First-principles data

Formula & System & Theory & Remark & ΔEel for the reaction [eV] & Free energy of reaction, ΔGr, at 200 °C and a partial pressure of 1 bar for each gas [eV] & Free energy of reaction, ΔGr, at 300 °C and a partial pressure of 1 bar for each gas [eV] & Free energy of reaction, ΔGr, at 400 °C and a partial pressure of 1 bar for each gas [eV] \\
\hline
reaction Mo(N(CH3)2)4(g) + 8/3 NH3(g) → Mo(s) + 10/3 N2(g) + 8 CH4(g) & - & optB88-vdW//rev-vdW-DF2 & this method missed its lab check, putting depositions too far uphill & -3.68 & -9.40 & -10.44 & -11.47 \\
reaction Rh(C2H4)2(acac)(g) + 47/2 H2O2(g) → Rh(s) + 9 CO2(g) + 31 H2O(g) & acac: acetylacetonate & RPBE//rev-vdW-DF2 & this method missed its lab check, putting depositions too far uphill & -75.16 & -85.65 & -87.72 & -89.74 \\
the reaction Ni(dmap)2(g) + H2(g) → Ni(s) + 2 CH3CHCHN(CH3)CH3(g) + 2 H2O(g) & dmap: 1-dimethylamino-2-propoxide & r²SCAN+rVV10//rev-vdW-DF2 & this method missed its lab check, putting depositions too far uphill & 0.47 & -1.67 & -2.11 & -2.54 \\
the reaction Ta(CH3O)5(g) + Si2Cl6(g) → TaSi2(s) + 5 CO(g) + 9/2 H2(g) + 6 HCl(g) & - & RPBE//rev-vdW-DF2 & this method missed its lab check, putting depositions too far uphill & 13.00 & 2.54 & 0.75 & -1.04 \\